Calculations on rhombohedral Y3Au3Bi4 [No. 160] with r2SCAN+rVV10 yield a net magnetization of 0.00 μ_B/atom.
Calculations on a (0001) slab of trigonal Cu2SiC2O2F6 [No. 147] with r2SCAN+U+rVV10 yield a specific surface energy of 0.04 J m-2.
Calculations on rhombohedral Y4ZrN3Cl4 [No. 166] with r2SCAN+D4, from the optical spectrum yield a Drude plasma frequency of 3.24 eV.
With DFT-r2SCAN, we obtain for orthorhombic AlS (aluminum monosulfide) [No. 44] a rigidity modulus of 23 GPa and a Young's modulus of elasticity of 56 GPa.
Calculations on K3SbSe3 [P213] with DFT-HSE06 yield a theoretical min. direct gap of 3.14 eV.
With DFT-HSE06, we obtain for tetragonal Ba4PtBi2 [No. 122] a theoretical min. direct gap of 0.92 eV.
With r2SCAN+rVV10, we obtain for orthorhombic BaTiTeO6 [No. 26] a net magnetization of 0.00 μ_B/atom.
Calculations on Y4AsTe3 [Pm-3m] with r2SCAN, for the best-conducting or the mean polarisation yield an energy ħω_pl of the lowest plasma resonance (highest-conductivity or mean polarisation) of 1.80 eV.
Calculations on MgScAlTiO6 [R3] with DFT-r2SCAN yield an E_f of -3.36 eV atom⁻¹.
With DFT-r2SCAN, we obtain for trigonal Al3BC [No. 156] a density ρ of 2.80 g cm⁻³, a decomposition energy (negative if stable) of 263 meV per atom, a cohesive energy of 4.85 eV atom⁻¹ and a DOS at the Fermi level of 0.07 per eV per atom.
Calculations on monoclinic LaCu2O4 [No. 15] (start: HSE06) with G₀W₀@HSE06 yield a bandgap from single-shot GW on top of HSE06 of 2.16 eV, a spin-conserving Eg^dir (G0W0/HSE06) of 2.16 eV, a splitting between majority- and minority-spin conduction band edges in HSE06-based G0W0 of 0.05 eV and a valence band edge spin splitting (HSE06+G0W0) of 0.90 eV.
Calculations on CdInSbTe [R3m] with r2SCAN with spin-orbit coupling yield a spin-orbit split-off energy ΔSO (r2SCAN) of 0.698 eV, a spin splitting at the top of the valence band with the r2SCAN meta-GGA of 0.000 meV, a coefficient of the k-linear term in the valence-band-edge spin splitting calculated with r2SCAN of 0.03 eV Å, a relative weight of the Rashba component in the r2SCAN valence-band-edge spin texture of 0.00 % and a r²SCAN spin-splitting energy ΔE at the CBM of 10 meV.
Calculations on orthorhombic RbSbF4 [No. 40] with DFT-HSE06 yield a theoretical VBM–CBM gap of 5.85 eV.
With DFT-r2SCAN, we obtain for orthorhombic Nb5MoGeSb [No. 25] a density ρ of 9.02 g cm⁻³, a cohesive energy of 5.85 eV atom⁻¹ and a DOS at the Fermi level of 0.40 per eV per atom.
With DFT-HSE06, we obtain for trigonal Al5Rh(BO3)6 [No. 147] (temperature: 300) a c-axis κl at T = 300 K obtained by solving the BTE at the HSE06 level of 22.05 W/(m·K).
With DFT-r2SCAN, we obtain for monoclinic LaTaO4 (lanthanum tantalate) [No. 14] an E_f of -3.48 eV atom⁻¹.
Calculations on rhombohedral MnPdPt2O6 [No. 146] with r2SCAN+U yield a net magnetization of 0.00 μ_B/atom.
Calculations on Y3O4Br [Cmcm] (temperature: 300, mass of: Br, mass: 300.0) with Boltzmann equation in r2SCAN, with Br's mass set to 300 yield a share of κ_lat due to interband phonon tunnelling at 300 K (r2SCAN, Boltzmann equation, mass substitution on one element) of 6.99 %, a relative weight of four-phonon processes in the scattering of heat-conducting phonons at 300 K after changing the mass of one atomic species (r2SCAN Boltzmann transport) of 5.3 %, a phonon mean free path at 50% cumulative lattice thermal conductivity at 300 K (BTE, r2SCAN, one element's mass changed) of 42.4 nm, a κph,a (300 K, r2SCAN BTE, modified mass for one atomic species) of 5.23 W/(m·K), a κl,b (300 K, BTE, r2SCAN, mass substitution on one element) of 3.76 W/(m·K) and a lattice thermal conductivity along the c axis at 300 K (BTE, r2SCAN, one element's mass modified) of 3.79 W/(m·K).
With Meep, on r2SCAN+rVV10 with the gap of HSE06, we obtain for Sn17Te7S24Cl20 [P1] a wire-grid PER at 193 nm of 34.0 dB and a transmission of the wire grid at 193 nm of 27 %.
Calculations on orthorhombic DyMnB4 [No. 55] with DFT-r2SCAN yield a bulk elastic modulus of 194 GPa.
Calculations on Cu3MoO6 [Pa-3] (gap: own, wavelength: 260, period: 100, width: 30, height: 150) with r2SCAN, with independent particles yield a film refractive index at 260 nm of 1.88 and an extinction coefficient k of the film at 260 nm of 1.00.
With r2SCAN+rVV10, we obtain for HfTiAlB6 [P-6m2] an E_f of -0.70 eV atom⁻¹.
Calculations on the (001) surface of ThSi2 [I41/amd] with DFT-r2SCAN yield a specific surface energy of 0.95 J m-2.
With DFT-r2SCAN, we obtain for cubic Gd2Si2O7 (gadolinium pyrosilicate) [No. 227] a density ρ of 7.00 g cm⁻³, a decomposition energy (negative if stable) of 199 meV per atom and a cohesive energy of 6.63 eV atom⁻¹. In the lab, Gd2Si2O7 (type E (orthorhombic), Pna21) shows a density of 5.38 g/cm³ (powder, 293 K, pycnometer).